Computed values

| Formula | Symmetry | Theory | Formation energy [eV per atom] |
|---|---|---|---|
| HoCoIn | Pnma | PBE | -0.31 |